* 1T-hafnium(IV) sulfide, substitutional lithium impurity at the hafnium site (Li_Hf): DD-RSH-CAM distance from the Li atom to its nearest neighbour, S (charge +2) 2.26 Å, displacement of the Li atom from the lattice site (charge +2) 0.58 Å, distance from the Li atom to its nearest neighbour, S (charge +1) 2.29 Å, displacement of the Li atom from the lattice site (charge +1) 0.56 Å, distance from the Li atom to its nearest neighbour, S (charge -1) 2.36 Å, displacement of the Li atom from the lattice site (charge -1) 0.47 Å